First-principles data

With r2SCAN, we obtain for wurtzite Al0.75Sc0.25N co-doped with Zn (2.08% of cation sites) and Hf (2.08% of cation sites) (stress-free, one quasi-random Al34Sc12HfZnN48 cell) (remark: not checked against measurements) a unit-cell dimension a of 3.235 angstrom and a cell parameter c of 5.028 angstrom.

Calculations on the gas-phase dissociative electron attachment e⁻ + Ti(C5Me5)(OMe)2 → Ti(OMe)2⁻ + C5Me5 with PBE0-D3(BJ)//ωB97X-D3(BJ) (remark: not checked against measurements) yield a thermochemical onset at 0 K of 3.42 eV.

With transition-state theory on HSE06-D3(BJ)//r2SCAN+rVV10, we obtain for SiHCl3 adsorbed on a-Si3N4 with 4.3 NH2/nm² and 4.3 NH/nm² (1.16 nm² cell) (remark: not checked against measurements; includes a surface proton's move; one patch of a glass that a learned potential made; the slab has a lower form) a kB T² d ln k_des/dT for molecular desorption at 250 °C of 1.03 eV, a log10 of the molecular desorption rate constant in s⁻¹ at 150 °C of 5.7, a log10 of the molecular desorption rate constant in s⁻¹ at 250 °C of 8.1, a log10 of the molecular desorption rate constant in s⁻¹ at 350 °C of 9.7 and a log10 of the molecular desorption rate constant in s⁻¹ at 450 °C of 10.8.

With PBEsol ΔSCF on r2SCAN+rVV10 geometries, we obtain for a Hf atom (in C3H8HfN; bonded to N, and to 4 O of the surface) of the adsorbed product of the step O-H* + (O)2Hf(NEtMe)2* → (O)3Hf(NEtMe)* + HNEtMe (earlier: Hf(NEtMe)4 binds at O-H and loses NEtMe as HNEtMe, then the grafted group loses NEtMe as HNEtMe to another O-H) on non-crystalline SiO2 carrying 4.1 OH per nm² of surface (coverage 0.69 per nm²) (remark: its lab check passed, but had no case like this; one small patch, and a learned potential made the glass; the surface is metastable, as it has a lower form; its calibration, in a metal, may not carry over; the product may have lower forms; less sure for a transition metal in a compound) a Hf 4f7/2 core-level binding energy (CLBE, from the surface's pre-adsorption vacuum level, aligned to one measured peak) of 22.10 eV.

With B2GP-PLYP-D3(BJ)//ωB97X-D3(BJ), we obtain for the gas-phase dissociative electron attachment e⁻ + CH2(SiH3)2 → CH2SiH3⁻ + SiH3 (parent molecule: 1,3-disilapropane) (remark: not checked against measurements) a thermochemical onset at 0 K of 2.77 eV.

Calculations on the elementary step C6H6* + O* → cyclo-CCHCHCHCHCH* + OH* over Mo(111) with harmonic transition-state theory on optB88-vdW//rev-vdW-DF2 (remark: the same calculation in rev-vdW-DF2 missed its lab check on barriers) yield a lg(kf/s⁻¹) at 200 °C, site-normalised, unit coverages of 0.5, a lg(kf/s⁻¹) at 300 °C, site-normalised, unit coverages of 2.7, a lg(kf/s⁻¹) at 400 °C, site-normalised, unit coverages of 4.2 and a log₁₀(k_−1/s⁻¹), reverse step, per site with θ = 1 for each reacting adsorbate, T = 300 °C of 8.8.

With rev-vdW-DF2, we obtain for the elementary step HCO* → CO* + H* at the Al/Rh-terminated (110) surface of RhAl (remark: not checked against measurements) a ΔE_rxn (species adsorbed separately) of -1.00 eV.

With PBEsol ΔSCF on r2SCAN+rVV10 geometries, we obtain for a Cl atom (bonded to Cl, and to Zn of the surface) of intact adsorbed Cl2 on bare a-InGaZnO4 (coverage 0.86 per nm²) (remark: its lab check passed, but had no case like this; one small patch, and a learned potential made the glass; partly dissociated, with a bond stretched by over 18%; at best metastable, as a reacted form is lower) a Cl 2p3/2 core-level binding energy (CLBE, from the surface's pre-adsorption vacuum level, aligned to one measured peak) of 204.62 eV.

With r2SCAN with half a core hole, we obtain for an O atom (neighbours Ga at 1.88 Å (which has 4 O), In at 2.09 Å (5 O), In at 2.18 Å (5 O), In at 2.58 Å (6 O); 2.48 Å from the defect) at an O vacancy (charge +2; the missing O was bonded to 3 In; nearest metals In at 2.3 Å, In at 2.3 Å, In at 2.5 Å, In at 3.1 Å and In at 3.2 Å) in amorphous In-Ga-Zn oxide (In:Ga:Zn = 10:1:1) (remark: such values missed their lab check; a learned potential made the glass) a shift in the O K-edge absorption threshold with respect to the same atom without the defect of -0.26 eV and an O K-edge NEXAFS centroid shift referenced to the same atom without the defect of 0.00 eV.

Calculations on cyclo[CH2CH2CH2CH2CH2] adsorbed on Si-terminated C49-TiSi2(021) (axes a < c < b) with r2SCAN+rVV10//rev-vdW-DF2 (remark: the same calculation in rev-vdW-DF2 missed its lab check) yield a surface binding energy of the adsorbate, Eb (negative if bound) of -0.39 eV and a formation energy referenced to gas-phase CH4 and H2 of 3.54 eV.

With RPBE on r2SCAN+rVV10 geometries, we obtain for one Y atom on free-standing pristine monolayer InSe (remark: the same calculation in r2SCAN+rVV10 missed its lab check; may not be converged; a lower state that displaces an atom of the sheet isn't counted) a binding energy at the global-minimum site with respect to the free atom, positive if bound of 3.81 eV.

Calculations on a free-standing (112) film of 8 cation layers cut from anatase (I41/amd) TiO2 (bare) with HSE06 on r2SCAN+rVV10 geometries (remark: not checked against measurements) yield an E_surf (mean of both faces) of 0.87 J m⁻² and a magnitude of the vacuum-level step across the film of 0.03 eV.

Calculations on the reactant complex of the gas-phase abstraction Ru(PhEt)(chd) + CH3 → Ru(cyclo[C(CH2CH2)CHCHCHCHCH])(chd) + CH4 (doublet; PhEt: ethylbenzene, chd: 1,3-cyclohexadiene) with ωB97X-D3(BJ) yield a distance between the C and H atoms whose bond is broken in the reaction of 1.10 angstrom, a MBO of the C–H bond that breaks in the reaction of 0.97, a d(C–H) for the bond formed by the reaction of 4.75 angstrom and a C-H Mayer bond order (bond formed by the reaction) of 0.00.

Calculations on HI adsorbed on Si-terminated tetragonal MoSi2(112) with rev-vdW-DF2 (remark: some starts fell apart, so it may be short-lived) yield an I–H bond distance in the adsorbate of 1.65 angstrom.

Calculations on an ordered monolayer of the thiol C12H26S (R-SH → RS* + ½ H2, R = dodecyl) on bare Ir(111) surface (4.49 molecules per nm², 2 per cell) with optB88-vdW on rev-vdW-DF2 geometries (remark: not checked against measurements; noisy by about 0.05 eV) yield a φ (uncoated substrate) of 5.77 eV.

With transition-state theory on optB88-vdW//r2SCAN+rVV10, we obtain for MoCl5 adsorbed on disordered RuO2 layer on Ru(0001), with 3.8 OH per nm² (a model of ruthenium's native oxide) (1.57 nm² cell, gas at 10 Pa) (remark: not checked against measurements; includes a change of the surface's moments; includes a rearrangement of the surface; its electronic state is in doubt; one patch of a glass that a learned potential made) a log10 of the fractional coverage of physisorbed or chemisorbed intact molecules in equilibrium with the gas at 250 °C, not counting reactions of 0.0.

Calculations on Hf0.5Zr0.5O2:Y,Nb (12.5 and 12.5 cat%, respectively) in the monoclinic P21/c phase (stress-free, one quasi-random Hf12Zr12Y4Nb4O64 cell) with PBEsol yield a direction-averaged clamped-strain static permittivity of 21.1, an ε_min^S (static, smallest principal value) of 17.0, a middle eigenvalue of the static dielectric tensor at fixed strain of 21.9 and a highest principal static k value at fixed strain of 24.3.

With r2SCAN-D4//ωB97X-D3(BJ), we obtain for the gas-phase dissociative ionization e⁻ + SiCl(NHMe) → Si(NHMe) + Cl⁺ + 2 e⁻ (remark: not checked against measurements) a thermochemical onset at 0 K of 17.50 eV.

Calculations on the gas-phase reaction WF6 + Si(OH)2(OSiH3)2 → W(OSi(OH)(OSiH3)2)F5 + HF (second reactant: a molecular model of a geminal silanol; surface modeled: silica) with ωB97X-D3(BJ) yield a length of the newly formed W–O bond in the first product of 1.82 angstrom, a MBO(W–O) for the new bond in the first product of 1.27, a Hirshfeld atomic charge of tungsten in product 1 of 0.97 e, a length of the newly formed H–F bond in the second product of 0.93 angstrom and a H–F Mayer bond order in the second product (new bond) of 0.97.

Calculations on amorphous gallium zinc oxide (2:1 Ga:Zn) with one O replaced by F (at an O site originally bonded to Ga at 1.85 Å, Ga at 2.03 Å, Zn at 2.12 Å, Zn at 2.15 Å) with HSE06 (relaxed in HSE06) (remark: a learned potential made the glass; not checked against measurements; one site in one model; includes a lasting rearrangement of the glass) yield a (+1/-1) charge transition level below the CBM of -0.49 eV.

With r2SCAN+rVV10, we obtain for the reaction Hf(NMe2)4 → HfC8H24N4(H)* (in which the surface's O-H bond parts, with what it took from the surface in brackets; Hf(NMe2)4 = tetrakis(dimethylamido)hafnium) at a full inhibitor layer of pivalic acid (bound by tBuCOOH + OH* → C5H9O2* + H2O; 3.3 per nm²), less one molecule per cell, on non-crystalline HfO2 with 6.7 surface OH groups per square nanometer (1.19 nm² cell) (remark: not checked against measurements; an unconfirmed saddle; one patch of a glass that a learned potential made) an energy of the transition state with respect to the separated reactants of -0.32 eV, an energy barrier with respect to the adsorbed state of 0.73 eV and a shift of the transition-state energy by the inhibitor, inhibited less uninhibited surface, each at its best site of 2.13 eV.

With RPBE//rev-vdW-DF2, we obtain for the reaction cyclo[C(CH2CH3)(SiI)CHCHCHCH]* → (EtCp)* + SiI* on Ni/Si-terminated NiSi(111) (remark: not checked against measurements) a ΔE_rxn (species adsorbed separately) of -1.14 eV.

With optB88-vdW//rev-vdW-DF2, we obtain for the reaction Ta(NH3)I* → Ta(NH2)I* + H* on N-terminated ε-TaN(10-11) (remark: this method puts whole depositions too far uphill) a ΔE_rxn (species adsorbed separately) of -1.47 eV.

With RPBE on rescaled r2SCAN geometries, we obtain for an isolated [2-1-10] nanowire with a diameter of 1.54 nm, made of tungsten carbide (P-6m2) (52 atoms per repeat, as W26C26, 300 K, current along the wire) (remark: not checked against measurements; functionals differ widely on its moments; its moments gain little, and may vanish with more k-points; the k-mesh may miscount a channel) a ballistic conductance Gb of 10.9 G₀, a Sharvin conductance per unit cross section GSh/A of 0.447 ×10¹⁵ S/m², a ballistic conductance per unit area relative to bulk of 1.63, a conductivity normalised by its bulk value at the same constant τ of 1.31 and a relative contribution of the majority spin channel to the total ballistic conductance of 49 %.

With ωB97M-V//PBE0-D3(BJ), we obtain for the gas-phase reaction MnCp2 + HF → MnCpF + CpH (remark: not checked against measurements; a ground state's spin is unsure) a heat of reaction at 298 K (ΔH, negative if exothermic) of -12.9 kJ/mol, a Gibbs free energy change of the reaction at 298 K and 1 bar of -14 kJ/mol, a Gibbs free energy change of the reaction at 500 K and 1 bar of -17 kJ/mol and a Gibbs free energy change of the reaction at 700 K and 1 bar of -19 kJ/mol.

With scalar-relativistic PBE0, we obtain for an isolated neutral Be–Co atom pair (lowest electronic state found, relative to the separate atoms) (remark: not checked against measurements) a two-body interaction energy at 0.35 Å separation of 623.2 eV, a two-body interaction energy at 0.4 Å separation of 441.1 eV, a two-body interaction energy at 0.45 Å separation of 322.3 eV, a two-body interaction energy at 0.5 Å separation of 239.7 eV, a two-body interaction energy at 0.6 Å separation of 134.0 eV and a two-body interaction energy at 0.7 Å separation of 74.96 eV.

With transition-state theory on r2SCAN+rVV10, we obtain for the reaction [C8H17S]* + Mo(CO)6 → [C8H17S]Mo(CO)5* + CO at a full inhibitor layer of 1-octanethiol (bound by OctSH + OH* → C8H17S* + H2O; 4.5 per nm²), less one molecule per cell, on amorphous Al2O3 with 7.2 OH per nm² (1.11 nm² cell, gas at 10 Pa) (remark: not checked against measurements; an unconfirmed saddle; one patch of a glass that a learned potential made; the slab has a lower form; with estimated vibrations) a log₁₀ of the net reaction rate per surface site (s⁻¹) at 150 °C, side reactions ignored of -25.5, a log₁₀ of the net reaction rate per surface site (s⁻¹) at 250 °C, side reactions ignored of -20.7 and a log₁₀ of the net reaction rate per surface site (s⁻¹) at 350 °C, side reactions ignored of -17.4.

Calculations on an isolated pair of neutral Na and Br atoms (lowest electronic state found, spin-unrestricted) with scalar-relativistic r2SCAN yield an expectation value of the S² operator with the atoms 0.5 Å apart of 0.00, an expectation value of the S² operator with the atoms 0.6 Å apart of 0.00, an expectation value of the S² operator with the atoms 0.7 Å apart of 0.00, an expectation value of the S² operator with the atoms 0.8 Å apart of 0.00, an expectation value of the S² operator with the atoms 0.9 Å apart of 0.00 and an expectation value of the S² operator with the atoms 1 Å apart of 0.00.

With HSE06, we obtain for Ru on Hf's site in a stack of amorphous HfO2 between Ru(0001) electrodes (2.1 Å from the electrode's outer plane at interface 1, at a site bonded to 5 O + 3 Ru, 10.5×10¹³ per cm²) (remark: one site in one model; includes another atom's leaving its site; includes a wider rearrangement of the stack; its own relaxation would lower it; includes a false magnetism of the electrode; far spins add noise; a hybrid's energy for a metal is a doubtful reference; not checked against measurements) a formation energy at the electrode's Fermi level (against hcp Ru and hcp Hf) of 6.20 eV.

Calculations on the gas-phase reaction InMe2(NEt2) → InMe2(NHEt) + C2H4 with ωB97M(2)//PBE0-D3(BJ) (remark: not checked against measurements) yield a heat of reaction at 298 K (ΔH, negative if exothermic) of 76.6 kJ/mol.

With r2SCAN+rVV10, we obtain for a full inhibitor layer of trimethoxy(propyl)silane (bound by Si(nPr)(OMe)3 → SiC6H15O3* + ½ H2) on bare Pt(111) (1.67 nm² cell, 1.8 molecules per nm²) (remark: this method missed its lab check on layers' densities and losses) a mean ΔE_rxn per molecule of -1.10 eV and a reaction energy for reinstating the most weakly bound molecule in the layer of -0.97 eV.

With HSE06, we obtain for interstitial O in a stack of monoclinic HfO2(010) between TiN(001) electrodes (2.1 Å from the electrode's outer plane at interface 2, 9.4×10¹³ per cm²) (remark: one site in one model; the defect moves or rebonds away from this site; includes another atom's leaving its site; not checked against measurements) a defect formation energy, EF set by the metal electrode, μ from the total energy of the O2 molecule of -5.79 eV.